Computed values

Zr(NEtMe)4 adsorbed on bare β-Si3N4(0001), molecular adsorption, coverage 0.67 nm⁻² by ωB97M-V//r²SCAN+rVV10 (remark: not checked against measurements; partly dissociated, with a bond stretched by over 18%; the surface is metastable, as it has a lower form) → ΔE_ads (negative means binding) -8.95 eV
In-Zn-O in the amorphous phase (In:Zn at. ratio 1:2), Zn atom (bonded to 5 O at 1.95 to 2.18 Å), quenched sample no. 4, free of defects by r2SCAN (remark: such values missed their lab check; a learned potential made the glass) → QCC C_Q for Zn-67 17.5 MHz, ηQ 0.54
Ca on Ga's site with added H near the interface of Al2O3 on GaN(0001), d = 3.3 Å into GaN, interface 1: Ga-polar GaN(0001)/Al2O3 by r2SCAN (remark: one site in one model; one charge is only metastable; its depth differs with its charge; the same calculation in HSE06 missed its lab check) → thermodynamic charge-state transition energy (+1/0) from the valence band top of GaN -0.32 eV
amorphous MgAl2O4 network, one H2 molecule, at one cell's bottleneck, in a ring of 4 Al, 1 Mg and 5 O atoms, centred 1.55 Å from the nearest atom of the undisturbed glass, closest contact H to O 1.89 Å by r²SCAN+rVV10 (remark: not checked against measurements; a learned potential made the glass) → overall permeation barrier along the optimal minimum-energy path (MEP) through the glass, referenced to the isolated gas species 1.84 eV, diffusion barrier (highest point on the lowest-barrier path through the glass, relative to the lowest-energy site) 1.88 eV, ZPE correction to the permeation barrier 0.17 eV